Simulation summary

Zn₃Ni₄Mg (P4/mmm) by DFT-r2SCAN → shear modulus μ 64.8 GPa, modulus of elasticity in tension 169 GPa, negative ratio of transverse to axial strain 0.31, theoretical density 7.89 g cm⁻³, bulk modulus B 147 GPa, Ranganathan–Ostoja-Starzewski anisotropy index 2.7